At the PBEsol level, Cs2RbGaF6 [C2/m] shows a mean distance from Rb to its 6 nearest neighbours of 2.653 Å and a mean distance from Cs to its 6 nearest neighbours of 3.223 Å.
At the r²SCAN level, I₂InRb [No. 15] shows a mean distance from Rb to its 6 nearest neighbours of 3.656 Å.